Calculated properties

formula & system & method & mean Bader charge of the Ti bonded to it (before the kick) [e] \\
\hline
bare TiN(100) modified by 2:1 O-for-N replacement (8.4/nm²) & recoil ejection of TiO from the surface, collective kick of the TiO unit (shared ligands in) along the surface normal, outward, 3 Ti–O and 1 O–Ti bonds to the surface, Ti at −0.61 Å relative to the highest atom, 0.71 nm² cell, 0 K & r2SCAN & 1.98 \\